Calculated properties

Formula  Space group  Functional  Result
manganese aluminum (MnAl)  P4/nmm  DFT-r2SCAN  net moment 0.00 μB/atom
TaMoN₂  P6̄m2  DFT-r2SCAN  energy of formation -0.84 eV/atom
tetragonal pentamolybdenum trisilicide  I4/mcm  DFT-r2SCAN  spin polarisation of the current, negative for the minority spin 0.00 %; lowest plasma frequency of any direction 3.21 eV; highest plasma frequency of any direction 3.51 eV; resistivity times mean free path 16.1 10⁻¹⁶ Ω m²; resistivity times mean free path, along the best axis 15.3 10⁻¹⁶ Ω m²; resistivity times mean free path, along the worst axis 18.0 10⁻¹⁶ Ω m²
OsC₃O₃Cl₂  P3₁  DFT-r2SCAN  net moment 0.00 μB/atom